Calculated properties

Crystal, Case, Method, Computed band gap [eV]
Sc4FeCo3, "(100) film, about 9 Å thick ({110} on the underlying cubic axes), with Ir for the outermost Co", hybrid DFT (HSE06), 0.00